HSE06 hybrid DFT gives the Al_Si–C_i center in 4H-SiC (space group P63mc) (most stable configuration of each charge state) (remark: not checked against measurements) a hydrostatic strain-induced shift in formation energy for charge state q = -1 at ΔV/V = -1.5%, with EF at the valence band maximum of 312 meV, a hydrostatic strain-induced shift in formation energy for charge state q = -1 at ΔV/V = +1.5%, with EF at the valence band maximum of -306 meV, a ΔE_form (-2% biaxial strain, (001) plane, q = -1, EF at VBM) of 717 meV, a ΔE_form (+2% biaxial strain, (001) plane, q = -1, EF at VBM) of -949 meV, a ΔE_form (-1% strain, uniaxial stress ∥ [100], q = -1, EF at VBM, most stable orientation) of 39 meV and a ΔE_form (+1% strain, uniaxial stress ∥ [100], q = -1, EF at VBM, most stable orientation) of -299 meV.